First-principles data

GFN1-xTB (tight binding) predicts that ZrSe2 (space group P-3m1) (+1% uniaxial strain along [1-100]) (remark: doubtful: it relaxed to a cell whose proportions differ from the given one's by over 8%; without LO-TO splitting) has a highest zone-center phonon of 185 cm⁻¹.
PBEsol predicts that SrMgHfZrO6 (space group Pmm2, No. 25) has a density of 5.664 g/cm³, a mean distance to the nearest neighbour of 2.083 Å, a lattice constant a of 5.781 Å, a lattice constant b of 5.786 Å, a lattice constant c of 4.186 Å and a mean distance from the Zr site to its 5 nearest neighbours of 2.053 Å.